Computed values

compound; theory; remark; result; lab value
fcc Au(100)/orthorhombic Ba₅Sb₄(100); r2SCAN+rVV10; this method failed a lab check: work of separation; work of separation 1.83 J m-2; -
α-Al(111)/tetragonal Hf₃Ge₂(100); r2SCAN+rVV10; -; "work of separation 2.82 J m-2; shortest interatomic distance across the interface 2.49 Å; contact potential across the interface 0.693 eV"; -
α-Bi₂Ti₄O₁₁(100) covered by tetragonal CaHCl(001); r2SCAN+rVV10 with HSE06 band edges; -; "valence band offset Ev(CaHCl) − Ev(Bi₂Ti₄O₁₁) 0.512 eV; conduction band offset Ec(CaHCl) − Ec(Bi₂Ti₄O₁₁) 1.88 eV"; -
tetragonal CuBSe₂(101) covered by hexagonal ZnO(112̄0); r2SCAN+rVV10 with HSE06 band edges; -; "valence band offset Ev(ZnO) − Ev(CuBSe₂) -1.90 eV; conduction band offset Ec(ZnO) − Ec(CuBSe₂) -1.72 eV"; -
theta-NTa; r2SCAN; -; "shear modulus μ 258 GPa; E 625 GPa"; NTa (hexagonal): Young's modulus = 590 GPa
rhombohedral KErS₂(101̄1) covered by tetragonal SnO₂(100); r2SCAN+rVV10 with HSE06 band edges; 4f levels left out; "valence band offset Ev(SnO₂) − Ev(KErS₂) -1.82 eV; conduction band offset Ec(SnO₂) − Ec(KErS₂) -2.17 eV"; -
Al3Pd on amorphous HfO2; r2SCAN with HSE06 band edges; "a learned potential made the glass; doubtful"; hole injection barrier 4.40 eV; -
Fd-3m TiW(100) [bcc (100)] on P21212 As2SO6(001); r2SCAN+rVV10 with HSE06 band edges; this method failed a lab check: a barrier's change between two metals on one substrate; "electron injection barrier 4.10 eV; hole injection barrier 1.61 eV"; -
tetragonal PtS(112)/rhombohedral MnTiO₃(101̄4); r2SCAN+rVV10; -; "work of separation 1.25 J m-2; shortest interatomic distance across the interface 2.05 Å; interface dipole barrier 0.640 eV"; -
tetragonal MnO₂(110)/cubic ZnSe(110); r2SCAN+rVV10; -; "work of separation 0.447 J m-2; shortest interatomic distance across the interface 1.98 Å; interface dipole barrier 1.29 eV"; -
In0.375Ga0.625As/GaAs0.625Sb0.375 on InP(001); HSE06 with spin–orbit coupling; -; "conduction band offset Ec(GaAs₀.₆₂₅Sb₀.₃₇₅) − Ec(In₀.₃₇₅Ga₀.₆₂₅As) 0.337 eV; valence band offset Ev(In₀.₃₇₅Ga₀.₆₂₅As) − Ev(GaAs₀.₆₂₅Sb₀.₃₇₅) -0.302 eV; computed bandgap of In₀.₃₇₅Ga₀.₆₂₅As 0.602 eV; computed bandgap of GaAs₀.₆₂₅Sb₀.₃₇₅ 0.637 eV"; -
Ir(001) on HfO2(111) (baddeleyite structure); r2SCAN+rVV10; -; interfacial distance 1.77 Å; -
Cd on CdTe(001); r2SCAN with HSE06 band edges; "this method failed a lab check: a barrier's change between two contacts on one III–V crystal; this method failed a lab check: a barrier's change between two nitrides or other such compounds on Si or Ge"; "electron injection barrier 0.179 eV; hole injection barrier 1.06 eV"; Cd on CdTe: Schottky barrier for holes = 1.18 eV
Pbcn FeAl3Si2(001) on Pm-3m KMnF3(100); r2SCAN+rVV10; -; "shortest interatomic distance across the interface 1.79 Å; interface dipole barrier 0.196 eV"; -
trigonal SrMg₂As₂(0001) covered by palmierite-type Ba₃V₂O₈(011̄2), coincidence cell 2; r2SCAN+rVV10 with HSE06 band edges; -; "valence band offset Ev(Ba₃V₂O₈) − Ev(SrMg₂As₂) -4.12 eV; conduction band offset Ec(Ba₃V₂O₈) − Ec(SrMg₂As₂) -0.636 eV"; -
Fm-3m Al(100) on Cmcm Ta3N5(023); r2SCAN+rVV10; -; "shortest interatomic distance across the interface 1.82 Å; interface dipole barrier -0.322 eV"; -